{"formula": "baddeleyite-type hafnium dioxide", "case": "Rh-on-Hf substitution (Rh_Hf), net spin 3 μB at charge +2 and 2 μB at charge +1", "xc": "DFT (r2SCAN)", "remark": "the same atoms are lower as another defect; the spin is unsure; one charge would lose its carrier to a band; the host also self-traps holes; such barriers missed their lab check, and real ones can be far lower", "classical hole capture barrier at charge +1 from the configuration coordinate diagram [eV]": 0.19}
{"formula": "indium gallium zinc oxide (InGaZnO₄)", "sg": "P2/m", "case": "Se-on-O substitution (Se_O), with its cations ordered, on the O site with 1 Ga + 3 In neighbours at a mean 2.15 Å, net spin 1 μB at charge +1 and 0 μB at charge 0, in a metastable form at charge +1", "xc": "DD-r2SCAN", "remark": "one charge is never the lowest (negative U); from an extrapolated curve; such barriers missed their lab check, and real ones can be far lower", "classical hole capture barrier at charge 0 from the configuration coordinate diagram [eV]": 0.14}
{"formula": "β-trisilicon tetranitride", "case": "Pt at an interstitial site (Ptᵢ), net spin 1 μB at charge +1 and 0 μB at charge 0", "xc": "HISS", "remark": "the carrier changes its orbital on the way; one vibration describes it poorly; from an extrapolated curve; such barriers missed their lab check, and real ones can be far lower", "classical hole capture barrier at charge 0 from the configuration coordinate diagram [eV]": 0.58}
{"formula": "wurtzite gallium(III) nitride", "case": "Rh-on-Ga substitution (Rh_Ga), net spin 2 μB at charge 0 and 3 μB at charge -1", "xc": "DD-r2SCAN", "remark": "from an extrapolated curve; such barriers missed their lab check, and real ones can be far lower", "classical hole capture barrier at charge -1 from the configuration coordinate diagram [eV]": 0.89}